First-principles data

SiH3(NiPr2) adsorbed on bare monoclinic ZrO2(-111), coverage 0.75 per nm², intact by r²SCAN+rVV10 -> shortest bond from adsorbate H to surface Zr 2.07 Å, shortest bond from adsorbate Si to surface O 1.71 Å, largest Si-H bond length change upon adsorption 0.157 Å, largest Si-N bond length change upon adsorption 0.045 Å, largest C-N bond length change upon adsorption 0.033 Å